alpha-Al2O3 in R-3c, Zn(Al)–Zn(Al) center, charge 0, spin 1, about Ci symmetry, nucleus: O with 3 Al at 1.83 to 1.94 Å and 1 Zn at 1.93 Å, 2.82 Å from the atom with the most spin, mean of 2 alike / r²SCAN on HSE06 geometries (remark: HSE06, which gave the structure, may spread the hole too far) / nuclear quadrupole coupling constant of ¹⁷O 2.99 MHz / N↑ − N↓ in the atom's Voronoi cell 0.092 electrons